DFT results

| Formula | Symmetry | System | Method | Remark | Result | expt. |
|---|---|---|---|---|---|---|
| Zr$_5$In$_3$ | Cmmm, no. 65 | - | HSE06 | - | lowest optical phonon at the zone centre (negative if imaginary) 39.56 cm⁻¹ | - |
| ScMoN$_3$ | Ama2, no. 40 | +1.5% biaxial strain in the (100) plane | HSE06 | without LO-TO splitting | highest zone-center phonon 950 cm-1 | - |
| La$_2$NiAg | P4/mmm, no. 123 | - | r²SCAN | - | formation energy -0.22 eV/atom | - |
| Ba$_8$SbP$_3$ | Amm2, no. 38 | - | PBEsol | - | highest zone-centre vibration of the computed cell 201.7 cm⁻¹ | - |
| BaSrSc$_4$In$_2$Ga$_2$ | Amm2, no. 38 | - | r²SCAN+rVV10+SOC | - | formation energy -0.37 eV/atom | - |
| V$_3$IrGeSi$_3$ | R3, no. 146 | - | PBEsol+DMFT | - | largest lasting moment of a d shell in the paramagnet 0.283 μB; largest instantaneous moment of a d shell 1.885 μB; mass enhancement of the quasiparticles 1.274 | - |
| rhombohedral Al$_4$C$_3$ | R$\bar{3}$m, no. 166 | +1.12% shear strain between [1-100] and [0001] | r²SCAN | - | lowest optical phonon at the zone centre (negative if imaginary) 178.5 cm⁻¹; mean electronic relative permittivity 7.241; long-wavelength refractive index (mean over directions) 2.691 | unstrained Al4C3 (hexagonal, R-3m): refractive index 2.7 (at 589 nm) |
| In2Ga2P3Bi | Cmm2 | - | PBEsol | - | lowest optical phonon at the zone centre (negative if imaginary) 43.81 cm⁻¹; mean lattice thermal conductivity at 300 K 9.533 W/(m K); mean lattice thermal conductivity at 300 K with a single isotope of each element 9.615 W/(m K) | - |